Calculated properties

Compound	Symmetry	Theory	Result
lanthanum iron silicide La2Fe3Si5	No. 72	r2SCAN	maximum local spin magnetic moment μ_spin within a sphere 2.32 Bohr magnetons; stabilization energy of the best altermagnetic state over the best competing magnetic state -115 meV per magnetic atom
Ni2Cu intermetallic	No. 139	r2SCAN	maximum local spin magnetic moment μ_spin within a sphere 0.72 Bohr magnetons